{"formula": "water attack on GeH(SiH3)(OH)–H (molecular model of SiGe) with Ge–H bond scission in the aqueous phase", "case": "3 additional explicit water molecules, pure water, direct pathway without an adduct", "xc": "r2SCAN-D4/SMD//B3LYP-D4", "remark": "this method missed its lab check", "ΔG of the reactant complex vs. separated reactants (25 °C) [kJ mol⁻¹]": 12.8, "free energy change at 25 °C from the separate reactants to the transition state for Ge-O bond making, Ge-H bond breaking and 3 H transfers [kJ mol⁻¹]": 134.6, "Gibbs energy ΔG of the post-reactive complex relative to the reactants at infinite separation (25 °C) [kJ mol⁻¹]": -9.2}
{"formula": "HF-induced splitting of TiF3-OTi(OH)3 (TiO2 model cluster) at its Ti–O bond with H3O⁺ as co-reactant under aqueous conditions", "case": "3 additional explicit water molecules, 1 M preassociated etchant, incoming ligand binds to the metal first", "xc": "r2SCAN-D4/SMD//B3LYP-D4", "remark": "this method missed its lab check; includes the metal's uptake of water; the metal may hold too few waters; forms with a further bridge, which can be much lower, were left out", "ΔG of the reactant complex vs. separated reactants (25 °C) [kJ mol⁻¹]": -36.2, "first transition-state free energy with respect to infinitely separated reactants (titanium–fluorine bond formation and hydrogen transfer, 25 °C) [kJ mol⁻¹]": -23.1, "ΔG of the intermediate vs. separated reactants (bond intact, new ligand other than H2O on the metal, 25 °C) [kJ mol⁻¹]": -71.8, "G(TS2) − G(separated reactants) for the Ti–O bond-breaking step at 25 °C [kJ mol⁻¹]": -21.5, "Gibbs energy ΔG of the post-reactive complex relative to the reactants at infinite separation (25 °C) [kJ mol⁻¹]": -33.0}
{"formula": "Si-H cleavage by HF2⁻(aq) in Si(OH)3-H", "case": "associative pathway, 3 additional explicit waters, etchant concentration 1 mol/L", "xc": "DLPNO-CCSD(T)/CBS//B3LYP-D4 plus ωB97M-V/SMD solvation", "remark": "this method missed its lab check", "ΔG of the reactant complex vs. separated reactants (25 °C) [kJ mol⁻¹]": 7.2, "first transition-state free energy with respect to infinitely separated reactants (silicon–fluorine bond formation and hydrogen transfer, 25 °C) [kJ mol⁻¹]": 47.1, "ΔG of the adduct intermediate with respect to the separate reactants at 25 °C [kJ mol⁻¹]": 24.3, "Gibbs energy change from the separated reactants to transition state 2 (Si–H bond scission accompanied by hydrogen transfer) at 25 °C [kJ mol⁻¹]": 61.1, "Gibbs energy ΔG of the post-reactive complex relative to the reactants at infinite separation (25 °C) [kJ mol⁻¹]": -90.8}
{"formula": "aqueous cleavage of the Si-Si bond of Si(OSiH3)(SiH3)2-SiH3 (a cluster model of silicon under its native oxide) by HF", "case": "associative pathway, 3 additional explicit waters, etchant concentration 1 mol/L", "xc": "ωB97M-V/C-PCM//B3LYP-D4", "remark": "this method missed its lab check", "ΔG of the reactant complex vs. separated reactants (25 °C) [kJ mol⁻¹]": 36.8, "relative Gibbs free energy of TS1 (Si-F bond forming and 2 H transfers, 25 °C, separated reactants set to zero) [kJ mol⁻¹]": 80.6, "ΔG of the adduct intermediate with respect to the separate reactants at 25 °C [kJ mol⁻¹]": 72.1, "ΔG‡ of TS2 for Si–Si scission with 2 H transfers at 25 °C, measured from the separated reactants [kJ mol⁻¹]": 109.3, "Gibbs energy ΔG of the post-reactive complex relative to the reactants at infinite separation (25 °C) [kJ mol⁻¹]": -73.9}
{"formula": "aqueous cleavage of the Si-C bond of Si(OH)3-CH2Cl (a cluster model of a low-k film, as made or after a plasma) by HF2⁻", "case": "associative pathway, 3 additional explicit waters, etchant concentration 1 mol/L", "xc": "LC-ωPBE-D3(BJ)/SMD//B3LYP-D4", "remark": "this method missed its lab check", "ΔG of the reactant complex vs. separated reactants (25 °C) [kJ mol⁻¹]": 12.3, "first transition-state free energy with respect to infinitely separated reactants (silicon–fluorine bond formation and hydrogen transfer, 25 °C) [kJ mol⁻¹]": 58.4, "ΔG of the adduct intermediate with respect to the separate reactants at 25 °C [kJ mol⁻¹]": 41.1, "Gibbs free energy change from the separate reactants to transition state 2 (Si–C bond rupture with 3 H transfers) at 25 °C [kJ mol⁻¹]": 148.4, "Gibbs energy ΔG of the post-reactive complex relative to the reactants at infinite separation (25 °C) [kJ mol⁻¹]": -84.9}
{"formula": "Si(SiH3)3-H + CH3COOOH reaction (Si-H oxidation in water, cluster model of Si)", "case": "3 additional explicit water molecules, 1 M etchant, single-step oxidation", "xc": "LC-ωPBE-D3(BJ)/SMD//B3LYP-D4", "remark": "this method missed its lab check", "ΔG of the reactant complex vs. separated reactants (25 °C) [kJ mol⁻¹]": 21.2, "Gibbs free energy of activation relative to the separated reactants at 25 °C (Si–O and H–O forming, Si–H and O–O breaking, 2 H transferred) [kJ mol⁻¹]": 165.2, "Gibbs energy ΔG of the post-reactive complex relative to the reactants at infinite separation (25 °C) [kJ mol⁻¹]": -383.6}
{"formula": "Si–Cl bond cleavage by OH⁻ in aqueous solution in the Si(OSiH3)3-Cl cluster model of SiO2 with residual Cl", "case": "3 more waters included explicitly, 1 mol dm⁻³ etchant, proceeds directly with no adduct", "xc": "PBE0-D3(BJ)/SMD//B3LYP-D4", "remark": "this method missed its lab check", "ΔG of the reactant complex vs. separated reactants (25 °C) [kJ mol⁻¹]": 40.9, "ΔG‡ relative to separated reactants (Si-O forming, Si-Cl breaking, 25 °C) [kJ mol⁻¹]": 55.3, "Gibbs energy ΔG of the post-reactive complex relative to the reactants at infinite separation (25 °C) [kJ mol⁻¹]": -97.8}
{"formula": "Si-N bond scission by aqueous HF in Si(NH2)2F-NHSiH3 (a model cluster for Si3N4)", "case": "associative pathway, 3 additional explicit waters, etchant concentration 1 mol/L", "xc": "r2SCAN-D4/SMD//B3LYP-D4", "remark": "this method missed its lab check", "ΔG of the reactant complex vs. separated reactants (25 °C) [kJ mol⁻¹]": 11.2, "Gibbs free energy of the first transition state (Si-F bond formation) relative to the separated reactants at 25 °C [kJ mol⁻¹]": 20.7, "ΔG of the first intermediate (adduct) vs. separated reactants at 25 °C [kJ mol⁻¹]": -52.1, "Gibbs free energy of TS2 (Si–O bond formation) relative to the separated reactants at 25 °C [kJ mol⁻¹]": 1.3, "Gibbs free energy of the second intermediate (adduct) relative to the separated reactants at 25 °C [kJ mol⁻¹]": -4.0, "free energy at 25 °C of the third activated complex (3 hydrogen transfers) with the separated reactants taken as zero [kJ mol⁻¹]": -10.1}